DFT results

FeB₄ (iron tetraboride) (Pnnm), (010)-oriented surface, 7.9-Å-thick slab by DFT-PBE (remark: doubtful: it includes the strain energy of another functional's geometry) → surface energy 3.5 J m-2